DFT results

Formula & System & Method & Remark & Result \\
\hline
Ni at the Σ7 (0001) twist GB in hcp Ru & substituting for Ru 3.2 Å from the boundary plane, one solute atom per 1.33 nm² & r2SCAN meta-GGA & this method missed its lab check & E$_{seg}$ vs. substitutional solute in bulk Ru (E$_{seg}$ < 0: segregation favored) 0.03 eV \\
Ag at the coincidence interface of Ru(0001) with Si-terminated 3C-SiC(111) & one solute atom per 0.76 nm², matched at 4:3 surface cells, rotated by 30°, SiC strained by 1.4% and 1.4% & GGA-PBEsol & not checked against measurements; an idealized interface, with no sites tried inside the SiC & minimum segregation energy over all sites, relative to a substitutional site in bulk Ru (negative if bound) -1.07 eV \\
Zn at the Ru(0001)/Ti(0001) coincidence interface & one solute atom per 1.01 nm², matched at 16:13 surface cells, rotated by 13.9°, Ti strained by 2.2% and 2.2% & RPBE & not checked against measurements; an idealized interface, with no sites tried inside the Ti & minimum segregation energy over all sites, relative to a substitutional site in bulk Ru (negative if bound) -0.51 eV \\
Au at the coincidence interface of Ru(0001) with Ti-terminated TiN(111) & one solute atom per 1.01 nm², matched at 16:13 surface cells, rotated by 13.9°, TiN strained by 0.3% and 0.3% & r2SCAN meta-GGA & not checked against measurements; an idealized interface, with no sites tried inside the TiN & minimum segregation energy over all sites, relative to a substitutional site in bulk Ru (negative if bound) -0.94 eV \\
Pd at the coincidence interface between Ru(0001) and bcc Ta(110) & one solute atom per 0.76 nm², matched at 6:5 surface cells, rotated by 19.5°, Ta strained by 0.2% and -1.8% & r2SCAN meta-GGA & not checked against measurements; an idealized interface, with no sites tried inside the Ta & minimum segregation energy over all sites, relative to a substitutional site in bulk Ru (negative if bound) -0.50 eV \\
Cr at the Ru(0001)/β-Si$_3$N$_4$(0001) coincidence interface & substituting on the most compressed Ru site, one solute atom per 1.58 nm², matched at 25:3 surface cells, rotated by 30°, Si3N4 strained by 2.6% and 2.6% & r2SCAN meta-GGA & not checked against measurements; an idealized interface, with no sites tried inside the Si3N4 & E$_{seg}$ vs. substitutional solute in bulk Ru (E$_{seg}$ < 0: segregation favored) -0.48 eV \\
Ni at the coincidence interface of Ru(0001) with Ta-terminated WC-type TaN(0001) & one solute atom per 1.01 nm², matched at 16:13 surface cells, rotated by 13.9°, TaN strained by 2.2% and 2.2% & r2SCAN meta-GGA & not checked against measurements; an idealized interface, with no sites tried inside the TaN & minimum segregation energy over all sites, relative to a substitutional site in bulk Ru (negative if bound) -0.73 eV \\
Mn impurity at the coincidence-matched Ru(0001)/bilayer-graphene heterointerface & one solute atom per 0.82 nm², matched at 13:16 surface cells, rotated by 13.9°, graphene strained by -1% and -1% & rev-vdW-DF2 & not checked against measurements; an idealized interface, with no sites tried inside the graphene & minimum segregation energy over all sites, relative to a substitutional site in bulk Ru (negative if bound) -0.33 eV \\